Computed values

According to r2SCAN, a C-on-O substitution in m-hafnium(IV) oxide (O site with 3 Hf ligands, mean bond length 2.08 Å, net spin moment 0 μB when the charge is +2 and 1 μB when it is +1, metastable geometry at charge +2) (remark: one charge is never the lowest (negative U); the spin is unsure; a lower electronic state was found; the host also self-traps holes; such barriers missed their lab check, and real ones can be far lower) has a classical capture barrier from the configuration-coordinate curves (hole capture at charge +1) of 0.13 eV and a Marcus capture barrier (hole capture at charge +1) of 0.12 eV. According to r2SCAN, interstitial H in 4H-carborundum (spin state with total moment 1 μB for defect charge 0 and 0 μB for defect charge -1, metastable form of the defect at charge -1) (remark: one charge is never the lowest (negative U); such barriers missed their lab check, and real ones can be far lower) has a classical capture barrier from the configuration-coordinate curves (electron capture at charge 0) of 0.65 eV, a Marcus capture barrier (electron capture at charge 0) of 0.60 eV and a Marcus capture barrier (hole capture at charge -1) of 0.03 eV. At the DD-r²SCAN level, a Cr-on-Ga substitution in indium gallium zinc oxide (P2/m) (cation-ordered structure, total magnetic moment 1 μB for q = +2 and 2 μB for q = +1) (remark: such barriers missed their lab check, and real ones can be far lower) shows a classical capture barrier from the configuration-coordinate curves (electron capture at charge +2) of 1.10 eV, a Marcus capture barrier (electron capture at charge +2) of 1.22 eV, a classical capture barrier from the configuration-coordinate curves (hole capture at charge +1) of 0.05 eV and a Marcus capture barrier (hole capture at charge +1) of 0.05 eV.